DFT results

amorphous InGaZnO4 with 6.9 OH per nm², Zr atom (in C11H24N3Zr; bonded to 3 N and 5 C, and to O of the surface) of reacted ZrCp(NMe2)3 (turned into C11H24N3Zr (with H from the slab, on Ga and O)), coverage 0.86 per nm² by HSE06 ΔSCF on r²SCAN+rVV10 geometries (remark: not checked against measurements; one small patch, and a learned potential made the glass; the surface is metastable, as it has a lower form; other products may be lower; less sure for a transition metal in a compound) -> core-level Zr 3d5/2 binding-energy shift (relative to Zr bonded to 3 N and 5 C in gaseous ZrCp(NMe2)3) 1.10 eV
SiI on Si-terminated tetragonal WSi₂(112) by rev-vdW-DF2 -> nearest-neighbour distance from adsorbate Si to surface Si 2.30 angstrom, d_min(Si–W), adsorbate Si to surface W 2.52 angstrom, silicon–iodine bond length in the adsorbate 2.48 angstrom
GeO₂ in the amorphous state, reaction Ge-O + H2 → Ge-H + H-O of one molecule with one Ge-O bond, single site picked for low TS energy, d(Ge–O) = 1.77 Å, attacked Ge coordination 4 O, leaving O coordination 2 Ge, ∠Ge–O–Ge = 116°, results at the TS by r²SCAN+rVV10 (remark: a learned potential made the glass; reducing the cations instead may be far more favourable) -> QTAIM charge of the attacked Ge center 2.39 e, AIM charge on the departing oxygen atom -1.21 e, net Bader charge on the reacting molecule's attacking H -0.32 e, net atomic charge of the transferred H from Bader analysis 0.44 e
fivefold-coordinated site on the α-AlF₃ (011̄2) surface, ligand transfer F* + AlCl3 → Cl* + AlFCl2, which hands Cl to a top Al atom (originally bonded to 5 F), simulation cell with a 1.92 nm² cross-section parallel to the surface by rev-vdW-DF2//r²SCAN+rVV10 (remark: not checked against measurements; the ligand ends on another atom) -> E_rxn, isolated reactants to isolated products 0.10 eV
amorphous In-Ga oxide (In:Ga = 1:1), O atom (neighbours Ga at 1.87 Å (which has 5 O), Ga at 1.89 Å (5 O), In at 2.07 Å (5 O); 3.64 Å from the defect) at an O vacancy (charge +2; the missing O was bonded to 3 In; nearest metals In at 1.9 Å, In at 2.3 Å, In at 2.4 Å, In at 3.1 Å and Ga at 3.2 Å), 1 eV broadening, energy scale calibrated to ZnO's measured peak by r²SCAN with a full core hole (remark: not checked against measurements; a learned potential made the glass) -> O K-edge XAS peak cross-section (1st of 2 peaks) 0.94 Mb, σ_abs at O K-edge peak 2 of 2 0.69 Mb
free-standing (1̄01) slab of monoclinic (P21/c) ZrO₂ with 8 cation layers, with 5 adsorbed H₂O per face in a 35 Å² surface unit cell by r²SCAN+rVV10 (remark: not checked against measurements) -> in-plane surface stress τ in the direction of the 5.23 Å cell vector (positive in tension) 0.32 N/m, surface stress σ_s perpendicular to the 5.23 Å cell vector (negative if compressive) 1.52 N/m, magnitude of the surface stress f_xy (x along the 5.23 Å cell edge) 0.00 N/m
zinc-blende InP (space group F-43m), Ag on In's site, charge -2 by PBEsol -> isotropic on-site force constant of Ag 5.1 eV/Å²
amorphous SiO2 with 4.1 OH per nm², reaction O-[C6H12BO2]* + MoO2Cl2 → O-MoOCl2(O[C6H12BO2])* at a full inhibitor layer of pinacolborane (bound by HBpin + H* → BC6H12O2* + H2; 2.8 per nm²), 1.45 nm² cell by HSE06-D3(BJ)//r²SCAN+rVV10 (remark: not checked against measurements; an unconfirmed saddle; one patch of a glass that a learned potential made; the reference layer relaxed to a lower form; the slab has a lower form) -> transition-state energy relative to the separated reactants 0.60 eV, ΔE‡ (from the adsorbed state) 1.14 eV
gas-phase electron-impact dissociative ionization e + CuCl(OH) → CuCl⁺ + OH + 2e by CCSD(T)//ωB97X-D3(BJ) (remark: not checked against measurements) -> thermodynamic energy threshold E_thr at 0 K 12.61 eV
amorphous Al2O3 with 7.2 OH per nm², reaction O-H* + GaCl3 → O-GaCl2* + HCl at a full inhibitor layer of (dimethylamino)trimethylsilane (bound by SiMe3(NMe2) + H* → SiC3H9* + C2H7N; 2.7 per nm²), less one molecule per cell,, 1.11 nm² cell, gas at 10 Pa by transition-state theory on optB88-vdW//r²SCAN+rVV10 (remark: not checked against measurements; from a constrained structure, not a true saddle; one patch of a glass that a learned potential made; the slab has a lower form; the true top may be higher; with estimated vibrations) -> activation energy of the reaction from the adsorbed state, from the local Arrhenius slope at 250 °C 1.25 eV, decadic logarithm of the rate coefficient in s⁻¹ for reaction out of the adsorbed state at 250 °C 1.0, log10 of the probability of reaction per gas-surface collision at 250 °C 0.0
gaseous CuBr2 by ωB97M-V//PBE0-D3(BJ) -> ground-state multiplicity 2
Cl-atom loss on electron ionization of gaseous WCl₂ (products: WCl⁺ + Cl + 2 e⁻) by ωB97M-V//ωB97X-D3(BJ) (remark: not checked against measurements; a ground state's spin is unsure) -> thermodynamic energy threshold E_thr at 0 K 12.46 eV
interstitial B at the coincidence interface of NiAl(110) with bcc Ta(110), A = 0.70 nm² per solute, coincidence lattice of 2:3 surface meshes, azimuthal rotation 0°, Ta strained by 0.1% and 0.1% by RPBE (remark: the same calculation in r2SCAN missed its lab check; an idealized interface, with no sites tried inside the Ta; the conductor would break within itself first) -> Rice-Wang strengthening energy per solute atom (positive = strengthening, negative = embrittling), solute remaining on the Ta surface 0.78 eV
HCl on Al-terminated γ-TiAl(110) by detailed balance with unit sticking on optB88-vdW//rev-vdW-DF2 (remark: the same calculation in rev-vdW-DF2 missed its lab check on binding energies) -> log₁₀ of the desorption rate coefficient in s⁻¹ at 200 °C 11.3, log₁₀ of the desorption rate coefficient in s⁻¹ at 300 °C 11.7, log₁₀ of the desorption rate coefficient in s⁻¹ at 400 °C 11.9
2,2,6,6-tetramethyl-3,5-heptanedione (enol) adsorbed on TiN(111), with a full layer of NH in the places of the next N, coverage 0.68 per nm², intact by rev-vdW-DF2 (remark: not checked against measurements; an idealized termination) -> adsorption energy (negative if bound) -0.71 eV
the aqueous oxidation of the Ge-Ge bond of Ge(SiH3)2(OH)-GeH3 (a cluster model of SiGe) by HO2⁻, 3 further explicit waters, etchant at 1 mol/L, one-step oxidation by ωB97M-V/C-PCM//B3LYP-D4 (remark: this method missed its lab check; ωB97M-V's barriers for Ge and SiGe are far above those from measured etch rates) -> Gibbs free energy barrier at 25 °C (largest rise from the reactants or any preceding minimum) 68.0 kJ mol⁻¹, decadic logarithm of the Eyring–Polanyi rate per bond in s⁻¹ at 25 °C with etchant at 1 mol dm⁻³ 0.9